We ran LAK on r2SCAN geometries on a Zn atom (bonded to 4 O at 1.93 to 2.14 Å) in amorphous Ga-Zn oxide (Ga:Zn = 1:1) (defect-free, quenched sample 2) (remark: such values missed their lab check; a learned potential made the glass) and found that its C_Q (e²qQ/h) of ⁶⁷Zn is 24.6 MHz. We ran LAK on r2SCAN geometries on a Zn atom (bonded to 4 O at 1.92 to 2.09 Å) in InGaZnO4 (amorphous, quench rate = 270 K/ps) (quenched, defect-free, sample ID 1) (remark: such values missed their lab check; a learned potential made the glass) and found that its C_Q (e²qQ/h) of ⁶⁷Zn is -20.6 MHz. When a Zn atom (bonded to 4 O; 3.69 Å from the defect) at an O vacancy holding two H (charge +2; as one H on metal and a hydroxyl; the missing O was bonded to 3 In; nearest metals In at 2.1 Å, In at 2.2 Å, In at 2.9 Å, Zn at 3.5 Å and In at 3.6 Å) in amorphous InZnO_x (In/Zn = 1/5) is calculated with LAK on r2SCAN geometries (remark: such values missed their lab check; a learned potential made the glass), the C_Q (e²qQ/h) of ⁶⁷Zn is -18.1 MHz. When a Zn atom (bonded to 4 O; 3.52 Å from the defect) at interstitial H (charge -1; as a hydroxyl; nearest metals Zn at 2.4 Å, Zn at 2.6 Å, Zn at 2.6 Å, Ga at 2.7 Å and In at 2.7 Å) in a-In–Ga–Zn–O with cation ratio In:Ga:Zn = 1:1:4 is calculated with LAK on r2SCAN geometries (remark: such values missed their lab check; a learned potential made the glass; the structure isn't a minimum in HSE06; it may ionize in a larger cell; metals trap two of the electrons, and in HSE06 such forms are almost never as stable as charge +1), the C_Q (e²qQ/h) of ⁶⁷Zn is 13.4 MHz. When a Zn atom (bonded to 4 O; 2.99 Å from the defect) at an O vacancy (charge +2; the missing O was bonded to 2 In and 2 Zn; nearest metals Zn at 1.8 Å, Zn at 2.4 Å, In at 2.6 Å, Zn at 2.6 Å and In at 2.7 Å) in amorphous InZnO_x (In/Zn = 1/3) is calculated with r2SCAN (remark: such values missed their lab check; a learned potential made the glass), the C_Q (e²qQ/h) of ⁶⁷Zn is 18.6 MHz and the quadrupole asymmetry parameter η is 0.71. When a Zn atom (bonded to 4 O; 2.01 Å from the defect) at an O vacancy holding one H (charge +1; as H on metal; the missing O was bonded to 1 In, 1 Ga and 1 Zn; nearest metals Ga at 2.0 Å, Zn at 2.0 Å, In at 2.2 Å, In at 3.2 Å and In at 3.3 Å) in amorphous In-Ga-Zn oxide (In:Ga:Zn = 4:2:3) is calculated with HSE06 on r2SCAN geometries (remark: such values missed their lab check; a learned potential made the glass; includes a lasting rearrangement of the glass), the C_Q (e²qQ/h) of ⁶⁷Zn is 36.6 MHz. When a Zn atom (bonded to 2 O and 2 H; to 4 O without the defect; 1.64 Å from the defect) at an O vacancy holding two H (charge 0; as two H on metals; the missing O was bonded to 1 Ga and 3 Zn; nearest metals Zn at 1.6 Å, Ga at 1.9 Å, Zn at 1.9 Å, Zn at 3.0 Å and Zn at 3.2 Å) in amorphous GaZnO_x (Ga/Zn = 1/2) is calculated with HSE06 on r2SCAN geometries (remark: such values missed their lab check; a learned potential made the glass), the C_Q (e²qQ/h) of ⁶⁷Zn is -19.5 MHz. When a Zn atom (bonded to 5 O at 1.98 to 2.29 Å) in amorphous In-Ga-Zn oxide (In:Ga:Zn = 5:1:6) (defect-free, quenched sample 3) is calculated with r2SCAN with semicore states (remark: such values missed their lab check; a learned potential made the glass), the C_Q (e²qQ/h) of ⁶⁷Zn is 21.9 MHz.